DFT results

With r²SCAN, we obtain for an Si2=N• dangling bond near the Si₃N₄/polar Al₀.₂₅Ga₀.₇₅N interfaces (2.6 Å inside the a-Si₃N₄ layer, measured from interface 2 with the N-face (0001̄) of Al₀.₂₅Ga₀.₇₅N) (remark: one site in one model; the same calculation in HSE06 missed its lab check) a +1/0 trap level above the Al₀.₂₅Ga₀.₇₅N valence band edge of 1.36 eV and a 0/-1 trap level above the Al₀.₂₅Ga₀.₇₅N valence band edge of 1.76 eV.
Calculations on a near-interface V_Ga for SiO₂ on polar-face Al₀.₂₅Ga₀.₇₅N (1.2 Å into Al₀.₂₅Ga₀.₇₅N from interface 2, N-face Al₀.₂₅Ga₀.₇₅N (0001̄) / SiO₂, 4-fold N coordination) with HSE (remark: one site in one model; includes a wider rearrangement of the stack; not converged with the cell's size; this method missed its lab check) yield a +2/+1 trap level above the Al₀.₂₅Ga₀.₇₅N valence band edge of 1.86 eV, an E_c − E(+2/+1), Al₀.₂₅Ga₀.₇₅N of 1.86 eV, a +2/+1 trap level above the valence band edge of amorphous SiO₂ of 2.75 eV and an E_CBM(a-SiO₂) − ε(+2/+1) of 4.72 eV.